Computed values

Calculations on ordered In0.75Al0.25As (space group P3m1, #156) with LDA (remark: doubtful: the gap is so narrow that the bands may be crossed or inverted) yield a calculated bandgap energy of 0.1 eV.
Calculations on kesterite SnZnAg2Te4 with evGW0@r2SCAN yield a calculated bandgap energy of 0.8 eV.